{"formula": "Ta2MoAlN2", "sg": "P21/m, no. 11", "xc": "HISS", "density of states within about 0.4 eV of the Fermi level [states/eV per atom]": 0.290}